Calculated properties

PBEsol run on B1 C1 In2 Ni2 Rh4 (space group I4/mmm, No. 139) finished: longitudinal speed of sound in a polycrystal = 5.580 km/s, transverse speed of sound in a polycrystal = 2.659 km/s, elastic Debye temperature = 380.3 K
r2SCAN run on P1 Rh1 Ti1 (space group F-43m, No. 216) finished: longitudinal speed of sound in a polycrystal = 6.512 km/s, transverse speed of sound in a polycrystal = 3.198 km/s, elastic Debye temperature = 427.4 K
HISS run on RaF2 (space group Fm-3m) finished: longitudinal speed of sound in a polycrystal = 3.594 km/s, transverse speed of sound in a polycrystal = 1.869 km/s, elastic Debye temperature = 223.4 K
PBEsol run on C1 Sc1 Y2 (space group C2/c, No. 15) (remark: doubtful: it relaxed to a cell whose proportions differ from the given one's by over 8%) finished: longitudinal speed of sound in a polycrystal = 5.035 km/s, transverse speed of sound in a polycrystal = 2.909 km/s, elastic Debye temperature = 340.0 K
PBEsol run on Ag1 Sr8 Zn1 (space group Cmmm, No. 65) finished: longitudinal speed of sound in a polycrystal = 2.959 km/s, transverse speed of sound in a polycrystal = 1.721 km/s, elastic Debye temperature = 163.8 K
PBEsol run on Co1 Cu3 Pt1 (space group Cm, No. 8) finished: longitudinal speed of sound in a polycrystal = 5.050 km/s, transverse speed of sound in a polycrystal = 2.585 km/s, elastic Debye temperature = 374.8 K
PBEsol run on Ag2 In1 Sn3 Zr2 (space group Fmmm, No. 69) finished: longitudinal speed of sound in a polycrystal = 4.016 km/s, transverse speed of sound in a polycrystal = 1.909 km/s, elastic Debye temperature = 233.2 K
MACE-MPA-0 (machine-learned potential) run on As3 In5 P1 Sb1 (space group P1, No. 1) finished: longitudinal speed of sound in a polycrystal = 3.864 km/s, transverse speed of sound in a polycrystal = 1.972 km/s, elastic Debye temperature = 211.4 K